At the r2SCAN+rVV10 level, wurtzite GaN with La on 41.7% of the cation sites (stress-free, one quasi-random Ga28La20N48 cell) (remark: not checked against measurements) shows a c-axis longitudinal acoustic velocity with piezoelectric stiffening of 5.48 km s⁻¹.